Relaxed structures from a DFT study of Ga on Si's site near the interface of SiO2 on the polar faces of Al0.25Ga0.75N

They can include metastable forms and reference structures, such as a clean host or a free molecule. Learned potentials proposed many of the starting structures, and made any amorphous part.

A periodic cell (Al40Ga119H12N150O146Si65, charge -1), relaxed in HSE06:
532
Lattice="11.0371 11.4701 0 -11.9201 11.4701 0 0.8757 -0.6175 24.9292" pbc="T T T"
N -2.98 7.175 0.492
N -9.173 8.833 0.454
N 2.302 8.833 0.467
N -3.419 18.642 0.482
N -6.85 11.061 0.599
N 4.629 11.058 0.601
N -2.071 4.154 0.695
N 3.296 5.712 0.737
N 0.164 6.44 0.726
N -6.054 7.929 0.698
N 5.426 7.929 0.703
N -2.513 15.623 0.692
N 2.857 17.179 0.729
N -0.274 17.91 0.718
N -5.679 16.36 0.754
N 5.801 16.358 0.753
N -1.101 1.131 0.939
N 1.039 3.392 0.864
N -0.718 9.562 0.859
N -3.689 10.321 0.858
N 7.791 10.317 0.857
N -10.033 11.882 0.879
N 1.452 11.884 0.878
N -1.543 12.599 0.94
N -4.692 13.373 0.878
N 6.788 13.37 0.879
N 0.597 14.858 0.861
N -1.159 21.031 0.851
N -7.783 14.163 0.963
N 3.696 14.156 0.958
Ga -1.18 7.711 1.247
Ga -7.381 9.298 1.224
Ga 4.098 9.296 1.232
Ga -1.622 19.179 1.236
Ga -3.446 5.405 1.257
Ga 1.923 7.029 1.287
Ga -4.254 8.509 1.312
Ga 7.226 8.506 1.311
Al -10.42 10.062 1.287
Al 1.058 10.065 1.297
Ga -8.168 12.316 1.324
Ga 3.311 12.311 1.333
Ga -0.761 16.163 1.349
Ga -3.888 16.875 1.253
Ga 1.485 18.499 1.276
Ga -2.462 2.391 1.416
Ga 2.792 3.971 1.444
Ga -0.321 4.696 1.356
Al 5.021 6.17 1.389
Al -1.986 10.852 1.45
Al 9.493 10.853 1.444
Ga -5.122 11.553 1.361
Ga 6.356 11.55 1.362
Ga -2.903 13.859 1.415
Ga 2.352 15.435 1.436
Al 4.582 17.639 1.383
Al 0.598 1.653 1.468
Al 0.158 13.119 1.468
Ga -6.008 14.639 1.511
Ga 5.47 14.635 1.508
N -3.438 5.45 3.244
N -1.198 7.722 3.222
N -7.367 9.228 3.222
N 4.112 9.228 3.228
N 1.108 9.983 3.21
N -3.88 16.92 3.241
N -1.64 19.19 3.212
N 0.669 21.454 3.202
N 0.634 1.649 3.328
N -0.303 4.694 3.297
N 5.01 6.221 3.286
N 1.978 7.017 3.266
N -4.314 8.484 3.258
N 7.166 8.484 3.258
N -2.027 10.793 3.32
N 9.452 10.797 3.313
N -5.141 11.56 3.306
N 6.338 11.559 3.308
N -8.187 12.329 3.292
N 3.291 12.322 3.298
N 0.193 13.11 3.328
N -0.745 16.158 3.29
N 4.57 17.688 3.28
N 1.537 18.483 3.258
N 2.813 4.003 3.373
N -2.94 13.875 3.354
N 8.539 13.879 3.355
N -6.006 14.678 3.419
N 5.471 14.675 3.417
N 2.372 15.465 3.366
Ga -2.08 4.213 3.933
Al 3.266 5.757 3.924
Ga 0.173 6.486 3.89
Ga -2.959 7.223 3.899
Al -6.05 7.988 3.865
Al 5.428 7.991 3.874
Al 2.391 8.762 3.897
Ga -0.687 9.501 3.877
Ga -3.813 10.274 3.918
Ga 7.667 10.275 3.917
Ga -6.9 11.022 3.922
Ga 4.58 11.019 3.932
Ga -9.963 11.8 3.879
Ga 1.514 11.794 3.893
Ga -1.589 12.593 3.936
Ga 9.89 12.597 3.932
Ga -2.525 15.68 3.927
Al -5.596 16.45 3.925
Al 5.884 16.445 3.922
Al 2.826 17.218 3.911
Ga -0.271 17.95 3.874
Ga -3.401 18.692 3.894
Al 1.949 20.229 3.884
Ga -1.13 20.971 3.86
Ga 1.036 3.442 3.958
Ga -4.705 13.345 3.973
Ga 6.775 13.345 3.973
Ga -7.793 14.13 3.956
Ga 3.686 14.122 3.957
Ga 0.594 14.902 3.952
N 3.237 5.771 5.823
N -2.95 7.248 5.847
N -6.059 8.028 5.773
N 5.422 8.032 5.782
N 2.415 8.747 5.815
N -0.692 9.513 5.822
N -9.974 11.816 5.82
N 1.502 11.803 5.833
N -5.591 16.45 5.817
N 5.889 16.443 5.814
N 2.798 17.225 5.809
N -0.247 17.92 5.843
N -3.387 18.718 5.842
N 1.969 20.211 5.806
N -1.135 20.986 5.803
N 1.003 3.454 5.885
N -2.025 4.221 5.876
N 0.201 6.462 5.859
N -3.852 10.311 5.87
N 7.634 10.314 5.868
N -6.876 11.012 5.882
N 4.605 11.01 5.891
N -1.593 12.584 5.866
N 9.887 12.589 5.863
N -4.724 13.313 5.904
N 6.759 13.314 5.903
N -7.802 14.129 5.891
N 3.678 14.114 5.892
N 0.559 14.908 5.88
N -2.474 15.685 5.87
Al -7.33 9.257 6.446
Ga -2.042 10.781 6.448
Ga 9.442 10.786 6.442
Al -0.73 16.164 6.449
Al 1.494 18.453 6.415
Ga -1.605 19.216 6.449
Ga 0.623 21.508 6.449
Ga 0.626 1.631 6.471
Ga 2.788 3.975 6.465
Al -0.283 4.712 6.465
Ga -3.394 5.465 6.514
Ga 5.016 6.255 6.512
Al 1.939 7.004 6.451
Ga -1.167 7.743 6.469
Ga -4.299 8.509 6.492
Ga 7.184 8.512 6.491
Al 4.147 9.257 6.47
Ga 1.07 10.025 6.488
Al -5.15 11.56 6.481
Al 6.332 11.561 6.482
Ga -8.215 12.318 6.478
Ga 3.258 12.304 6.497
Ga 0.184 13.083 6.485
Ga -2.932 13.866 6.457
Ga 8.55 13.873 6.459
Ga -6.017 14.664 6.489
Ga 5.46 14.657 6.492
Ga 2.344 15.426 6.455
Ga -3.836 16.936 6.513
Ga 4.577 17.719 6.496
N -0.28 4.694 8.347
N -0.731 16.133 8.329
N 1.497 18.434 8.314
N 0.663 1.591 8.409
N 2.821 3.945 8.395
N 1.946 7.004 8.352
N -1.201 7.762 8.406
N -4.345 8.484 8.449
N 7.155 8.488 8.447
N -7.295 9.237 8.356
N 4.192 9.237 8.376
N -10.399 10.103 8.409
N 1.077 10.078 8.447
N -2.043 10.769 8.376
N 9.456 10.775 8.373
N -5.16 11.583 8.373
N 6.333 11.586 8.368
N 3.227 12.344 8.446
N -8.241 12.368 8.427
N 0.216 13.034 8.426
N -2.939 13.853 8.373
N 8.548 13.864 8.374
N -6.048 14.706 8.439
N 5.426 14.695 8.442
N 2.372 15.387 8.384
N -1.623 19.244 8.389
N -3.443 5.44 8.458
N -6.412 6.247 8.485
N 5.065 6.254 8.498
N -3.88 16.913 8.46
Al 3.674 14.137 8.937
Al -7.8 14.163 8.936
Ga -0.313 17.929 8.926
Ga 1.947 20.235 8.903
Ga 1.044 3.409 9.03
Ga -2.049 4.179 9.012
Ga 0.147 6.492 8.975
Ga 2.416 8.788 9.032
Ga -3.822 10.284 8.992
Ga 7.671 10.294 8.987
Ga -6.916 11.049 9.019
Ga 4.581 11.043 9.037
Al -9.955 11.85 9.041
Ga -1.607 12.567 8.974
Ga 9.883 12.581 8.965
Ga -4.711 13.382 9.017
Ga 6.777 13.38 9.022
Ga 0.595 14.851 9.032
Ga -2.5 15.633 9.009
Ga 2.842 17.152 9.016
Ga 3.27 5.719 9.059
Ga -2.968 7.237 9.093
Al -6.053 8.009 9.141
Ga -0.707 9.531 9.077
Al 1.514 11.814 9.093
Al -5.6 16.431 9.134
Al 5.882 16.42 9.132
Ga -3.386 18.71 9.077
Ga -1.129 21.013 9.063
Al 5.444 8.016 9.151
N -7.83 14.209 10.768
N 3.635 14.182 10.767
N -0.27 17.948 10.846
N 1.921 20.16 10.836
N -2.028 4.123 10.919
N 0.185 6.531 10.899
N -3.808 10.294 10.907
N 7.717 10.306 10.895
N -1.627 12.583 10.875
N 9.881 12.6 10.864
N -2.484 15.569 10.917
N 1.006 3.334 10.967
N 3.198 5.758 11.034
N -2.978 7.23 11.019
N 2.446 8.752 10.984
N -0.712 9.56 11.029
N -6.954 11.029 11.003
N 4.579 11.046 10.999
N 1.534 11.82 11.043
N -9.921 11.87 10.986
N -4.674 13.386 10.965
N 6.83 13.394 10.969
N 0.548 14.772 10.972
N 2.768 17.192 10.991
N -3.341 18.7 11.006
N -6.145 8.078 11.13
N 5.415 8.073 11.111
N -5.608 16.409 11.098
N 5.87 16.398 11.091
N -1.075 21.053 11.054
Al 1.446 18.423 11.15
Al 1.898 7.025 11.309
Al 0.568 1.569 11.536
Ga -0.263 4.702 11.514
Ga -2.063 10.822 11.515
Ga 9.454 10.839 11.52
Ga -5.135 11.584 11.516
Ga 6.374 11.594 11.532
Ga 3.353 12.442 11.484
Ga -8.115 12.485 11.502
Al -2.904 13.836 11.543
Al 8.597 13.854 11.53
Ga -0.719 16.137 11.509
Ga 2.757 3.918 11.642
Ga 7.268 8.532 11.622
Al -7.537 9.339 11.631
Ga -10.292 10.06 11.557
Al 0.107 13 11.562
Ga 5.374 14.547 11.561
Ga -6.102 14.557 11.565
Ga 2.308 15.356 11.627
Ga -3.755 16.88 11.632
Ga -3.317 5.407 11.66
Ga -1.182 7.752 11.739
Ga -4.269 8.539 11.668
Ga 1.07 9.995 11.72
Ga -1.565 19.209 11.716
Ga 4.976 6.247 11.799
Al 4.1 9.361 11.78
Ga 4.527 17.683 11.786
O -6.885 13.428 13.016
O 4.641 13.483 13.008
O -8.833 9.76 13.085
O 0.273 1.029 13.168
H 2.82 3.763 13.161
O -0.239 12.473 13.185
O -2.656 13.6 13.238
O 8.866 13.606 13.222
H 2.343 15.306 13.15
O -0.565 16.612 13.247
H -1.327 19.317 13.232
O -0.085 5.104 13.265
H -1.169 7.787 13.261
O 6.511 11.305 13.298
O -4.998 11.4 13.285
O -2.777 5.229 13.374
O -3.981 8.918 13.436
O 7.669 8.866 13.371
O 1.143 9.281 13.411
O -3.253 16.73 13.353
O 3.695 9.687 13.492
O 4.888 6.135 13.628
O 9.154 11.039 13.597
O 4.496 17.518 13.615
O -2.419 11.044 13.73
Si -1.659 12.562 13.947
Si 9.873 12.566 13.904
Si 7.6 10.346 13.97
Si -3.994 10.407 14.029
Si -1.389 5.209 14.185
Si -1.87 16.712 14.166
Si 2.435 9.05 14.349
O 2.879 7.502 14.571
Si -6.75 13.716 14.627
Si 4.716 13.819 14.609
O 2.827 19.202 14.594
Si -8.496 9.305 14.657
O -5.615 14.902 14.722
O 5.884 14.981 14.727
Si 3.964 6.347 14.931
O -7.122 10.096 14.878
Si 3.654 17.847 14.946
O 3.225 14.279 15.056
O -1.32 3.972 15.222
O 2.976 5.093 15.229
O -1.368 6.51 15.182
O -8.237 14.068 15.162
O -1.814 15.481 15.203
O 2.474 16.761 15.233
O -1.866 18.022 15.155
O -0.9 1.411 15.463
O 7.193 10.357 15.52
O -1.342 12.943 15.486
O -4.583 10.451 15.551
O -6.268 12.496 15.557
O 5.09 12.609 15.556
O 1.12 3.131 15.725
O 0.653 14.741 15.695
Si 2.653 3.643 15.84
O -9.594 9.548 15.818
Si -6.119 10.92 15.837
Si 2.186 15.264 15.787
O -4.244 17.096 15.833
O -3.746 5.623 15.88
O 2.042 9.531 15.875
Si -0.455 2.891 16.013
Ga 5.626 11.016 16.003
Si -0.911 14.436 16.002
Si -4.879 15.586 16.007
Si 6.641 15.586 16.029
O -6.483 6.592 16.321
O 4.874 6.63 16.302
Si -2.525 6.67 16.274
Si -3.024 18.131 16.257
O -2.786 8.276 16.49
O 8.625 8.252 16.529
O -0.479 9.638 16.646
O -0.993 21.071 16.612
O -3.87 14.531 16.698
O 7.642 14.499 16.689
O -6.09 15.794 17.062
O 5.462 15.766 17.13
Si 1.057 9.375 17.155
Si 0.523 20.828 17.153
Si -1.939 9.394 17.319
Si 9.479 9.383 17.32
O 4.645 10.34 17.315
O -6.641 10.565 17.319
O 2.506 15.281 17.349
O 2.929 3.717 17.41
O -0.933 2.982 17.572
Si 5.483 5.808 17.601
O -2.807 10.748 17.585
O 8.694 10.776 17.601
O -1.388 14.546 17.561
Si 5.108 17.252 17.649
O -2.047 6.176 17.741
O -2.535 17.6 17.707
O 1.113 7.917 17.927
O 0.642 19.367 17.896
Si -2.498 2.953 18.045
Si -2.95 14.454 18.038
O -10.083 10.499 18.24
O 1.472 10.51 18.259
O 6.831 6.3 18.429
O -4.602 6.3 18.478
Si 3.088 4.573 18.747
O 4.321 5.625 18.699
Si 2.674 16.054 18.731
O 3.912 17.106 18.716
O -1.586 8.913 18.829
Si 4.848 10.86 18.827
O -3.156 13.061 18.805
O 8.273 13.056 18.848
O -2.049 20.386 18.826
Si -3.097 5.779 18.904
Si -6.562 10.978 18.879
O 6.417 11.229 18.923
Si -3.449 11.487 18.899
Si 7.987 11.479 18.895
Si -3.59 17.248 18.883
O -2.964 4.163 19.032
O 1.779 5.493 18.988
O -3.456 15.634 19.048
O 1.363 16.968 19.008
O -5.012 11.274 19.118
O 4.057 12.261 19.114
O -7.4 12.351 19.118
Si 1.363 7.031 19.282
Si 0.911 18.499 19.27
O 2.982 14.841 19.741
O 3.388 3.408 19.817
O 4.451 9.64 19.835
O -7.082 9.712 19.771
Si -10.268 11.071 19.759
Si 1.265 11.058 19.776
O 2.115 1.137 19.951
O 1.687 12.604 19.991
Si 3.177 13.268 20.048
O 2.126 19.246 20.026
O 2.579 7.739 20.075
Si -8.328 13.299 20.071
Si -1.522 9.841 20.162
Si 9.911 9.849 20.158
O -2.793 10.816 20.221
O -0.267 10.843 20.197
O 8.602 10.783 20.225
O 11.149 10.88 20.179
O -3.087 17.976 20.234
O -0.403 18.351 20.23
O -2.614 6.48 20.273
O 0.057 6.88 20.255
Si 3.255 9.041 20.747
Si -8.248 9.079 20.71
O -9.388 10.219 20.809
O 2.147 10.212 20.829
Si -1.333 7.12 21.034
Si -1.799 18.593 21.006
O -1.487 8.712 21.3
O -1.937 20.186 21.289
O -7.585 13.339 21.5
O 3.944 13.353 21.466
O -6.121 11.211 22.101
O 5.379 11.213 22.098
O -7.851 8.646 22.23
O 3.638 8.627 22.275
O -1.407 6.462 22.546
O -1.872 17.924 22.512
Si -6.67 12.624 22.597
Si 4.822 12.625 22.584
O 5.352 4.188 23.245
O -5.339 8.635 23.179
O 6.153 8.633 23.185
O 4.92 15.671 23.236
O -0.004 4.298 23.297
O 1.544 7.317 23.286
O -0.453 15.777 23.294
O 1.117 18.783 23.266
O -1.253 1.923 23.388
O -2.694 4.097 23.399
O 2.761 4.706 23.363
O -4.081 6.256 23.41
O 7.396 6.254 23.41
O -5.48 13.41 23.37
O -1.691 13.393 23.387
O 6.001 13.414 23.374
O -3.14 15.562 23.398
O 2.324 16.171 23.354
O 1.56 0.871 23.52
Ga -5.449 10.374 23.539
Ga 6.03 10.372 23.542
O 1.118 12.344 23.526
O 4.686 6.605 23.567
O -2.75 8.331 23.587
O 8.74 8.329 23.581
Si 2.697 8.373 23.584
O -1.134 10.344 23.639
O 10.346 10.346 23.639
O -3.706 10.904 23.59
O 7.775 10.903 23.592
O 4.237 18.083 23.559
Si 2.267 19.844 23.559
Ga 1.2 5.572 23.702
Si -2.525 6.745 23.681
O -9.45 9.862 23.689
O 2.019 9.862 23.697
O -7.781 12.122 23.745
O 3.695 12.124 23.719
Ga -4.902 15.184 23.734
Ga 6.581 15.185 23.733
Ga 0.764 17.04 23.694
Si -2.967 18.213 23.67
Si -1.262 3.465 23.809
Si -1.705 14.935 23.806
Ga -0.187 0.59 23.89
Si 4.211 5.074 23.867
Si -5.327 7.235 23.854
Si 6.153 7.233 23.859
Ga -0.628 12.057 23.889
Si 3.772 16.546 23.859
Si -2.604 9.854 24.019
Si 8.876 9.852 24.019
Si 2.293 11.414 24.049
Si -9.189 11.413 24.052
H 1.944 2.758 24.77
H 0.104 9.043 24.769
H -3.854 12.725 24.784
H 7.627 12.721 24.785
H 1.502 14.218 24.767
H -0.338 20.515 24.762
H -6.818 13.583 24.879
H 4.663 13.568 24.874
